DFT results

Task: estimate the r2SCAN, with independent particles result for BaPdBi (P-6m2).
Answer: optical constant k of the film at 365 nm 1.57 and real part of the film's complex refractive index at 365 nm 2.66

Q: What does r2SCAN, with independent particles give for Nd4HgS2 (Cmcm)?
A: The optical constant k of the film at 365 nm is 1.66 and the real part of the film's complex refractive index at 365 nm is 1.87.

Task: estimate the r2SCAN, with independent particles result for YNi5B2 (Immm).
Answer: optical constant k of the film at 365 nm 2.71 and real part of the film's complex refractive index at 365 nm 1.83

Task: estimate the r2SCAN with the gap of HSE06, with independent particles result for zinc azide (Zn(N3)2) (C2).
Answer: optical constant k of the film at 365 nm 0.00 and real part of the film's complex refractive index at 365 nm 1.97

Q: What does r2SCAN, with independent particles give for GdMgSn (I4/mmm)?
A: The optical constant k of the film at 365 nm is 2.43 and the real part of the film's complex refractive index at 365 nm is 2.76.

Q: What does r2SCAN+rVV10 with the gap of HSE06, with independent particles give for In2GeTe (I-42d)?
A: The optical constant k of the film at 365 nm is 1.87 and the real part of the film's complex refractive index at 365 nm is 3.37.

Q: What does r2SCAN+U with the gap of HSE06, with independent particles give for Ti2V4O9 (P-3c1)?
A: The optical constant k of the film at 365 nm is 0.29 and the real part of the film's complex refractive index at 365 nm is 1.65.

Q: What does r2SCAN, with independent particles give for Cu2HgSnSe2S2 (C2)?
A: The optical constant k of the film at 365 nm is 0.97 and the real part of the film's complex refractive index at 365 nm is 3.02.